Al2As7Ga4In2Sb (Pm)
functional: HSE
computed band gap: 1.2 eV

RuSc3Sn2Y2 (P4/mmm)
functional: r²SCAN
shear modulus: 46 GPa
Young's modulus: 114 GPa

Ir2Ni4O16PdPt (Cmm2)
functional: r²SCAN
largest atomic moment: 1.44 μB
magnetisation: 0.32 T
size of the spin polarisation at Fermi level: 17 %
lead of parallel spins over the best other order: 8 meV per magnetic atom

GaLiMgSe4Sr (I-4)
functional: r²SCAN
shear modulus: 20 GPa
Young's modulus: 51 GPa

F8InNb (P-1)
functional: optB86b-vdW
density: 3.60 g/cm³
energy above competing phases: 13 meV/atom

Mn3Pd2 (C2/m)
functional: RPBE
remark: on (510)
potential of zero charge in RPBE: -0.36 V
double layer's capacitance in RPBE: 20.9 μF/cm²

HgMgP4Si2 (I-4)
functional: r²SCAN
density: 4.01 g/cm³
energy above competing phases: -5 meV/atom
cohesive energy: 3.46 eV/atom

Mo9Pd2Pt (C2/m)
functional: GGA-PBEsol
volume: 15 Å³/atom

Y16HfN19 (P4mm)
functional: r²SCAN
mean surface energy of the equilibrium shape: 0.52 J/m²
share of the equilibrium shape on its main form of face: 66 %
flatness of the equilibrium shape: 3.97
elongation of the equilibrium shape: 1
sphericity of the equilibrium shape: 0.64
formation energy of a 5 nm particle: -1.729 eV per atom

As2Cs2MnO6 (P21)
functional: r2SCAN+U
net moment: 0.0 μB/atom

C2Sc3 (Fddd)
functional: GGA-PBEsol
shear modulus: 74 GPa
Young's modulus: 180 GPa

S2Sc5Se6 (Immm)
functional: r2SCAN+rVV10
energy of formation: -1.9 eV/atom

O25W8 (2 0 1) (P-4)
functional: r²SCAN
surface energy: 0.7 J/m2

Te20Zr19 (1 0 -5) (Pm)
functional: r²SCAN
surface energy: 1.0 J/m2

Cu12O18Si5Sn (P1)
functional: B3LYP
computed band gap: 2.4 eV

PoTe5Y4 (Fdd2)
functional: r2SCAN+rVV10
energy of formation: -1.6 eV/atom